First-principles data

1. NiPdZn<sub>10</sub> (space group C2/m): r2SCAN meta-GGA average distance from the Ni site to its 12 nearest neighbors 2.646 angstrom
2. Ti<sub>2</sub>Ni<sub>3</sub> (space group C2/m): r2SCAN meta-GGA average distance from the Ni site to its 12 nearest neighbors 2.603 angstrom